Formula  Symmetry  Theory  Result
bismuth platinum oxide BiPt₃O₈  P6₃mc  DFT-r2SCAN  average phonon frequency of the Bi atoms 115 cm⁻¹; average phonon frequency of the Pt atoms 200 cm⁻¹; average phonon frequency of the O atoms 478 cm⁻¹
MnWO4  P2/c  r2SCAN+U  average phonon frequency of the Mn atoms 189 cm⁻¹; average phonon frequency of the W atoms 194 cm⁻¹; average phonon frequency of the O atoms 467 cm⁻¹
C8H6Br2Cl2CuN4  P21/c  r2SCAN+rVV10  average phonon frequency of the Cu atoms 168 cm⁻¹; average phonon frequency of the C atoms 852 cm⁻¹; average phonon frequency of the N atoms 714 cm⁻¹; average phonon frequency of the H atoms 1676 cm⁻¹; average phonon frequency of the Br atoms 102 cm⁻¹; average phonon frequency of the Cl atoms 199 cm⁻¹
yttrium nickel palladium oxide Y₂NiPdO₆  P2₁/c  r2SCAN+U  average phonon frequency of the Y atoms 180 cm⁻¹; average phonon frequency of the Ni atoms 232 cm⁻¹; average phonon frequency of the Pd atoms 266 cm⁻¹; average phonon frequency of the O atoms 429 cm⁻¹
MgMnF5  P-1  r2SCAN+U  average phonon frequency of the Mg atoms 325 cm⁻¹; average phonon frequency of the Mn atoms 310 cm⁻¹; average phonon frequency of the F atoms 297 cm⁻¹
strontium gallium nitride Sr₃GaN₃  P6₃/m  DFT-r2SCAN  average phonon frequency of the Sr atoms 135 cm⁻¹; average phonon frequency of the Ga atoms 215 cm⁻¹; average phonon frequency of the N atoms 394 cm⁻¹
thallium gadolinium selenide TlGdSe₂  R3̄m  r2SCAN+rVV10  average phonon frequency of the Tl atoms 44 cm⁻¹; average phonon frequency of the Gd atoms 103 cm⁻¹; average phonon frequency of the Se atoms 126 cm⁻¹
magnesium manganese telluride Mg₃MnTe₄  P4̄m2  r2SCAN+rVV10  average phonon frequency of the Mg atoms 229 cm⁻¹; average phonon frequency of the Mn atoms 154 cm⁻¹; average phonon frequency of the Te atoms 94 cm⁻¹
Ba₂OTe  P4/nmm  r2SCAN+rVV10  average phonon frequency of the Ba atoms 90 cm⁻¹; average phonon frequency of the O atoms 284 cm⁻¹; average phonon frequency of the Te atoms 77 cm⁻¹
Cu3Au-type TiZn₃  -  DFT-r2SCAN  average phonon frequency of the Ti atoms 227 cm⁻¹; average phonon frequency of the Zn atoms 140 cm⁻¹
RbCu3Se2  P-3m1  r2SCAN+rVV10  average phonon frequency of the Rb atoms 74 cm⁻¹; average phonon frequency of the Cu atoms 136 cm⁻¹; average phonon frequency of the Se atoms 150 cm⁻¹
MgMnSbO₆  P3̄1c  r2SCAN+U  average phonon frequency of the Mg atoms 257 cm⁻¹; average phonon frequency of the Mn atoms 299 cm⁻¹; average phonon frequency of the Sb atoms 189 cm⁻¹; average phonon frequency of the O atoms 447 cm⁻¹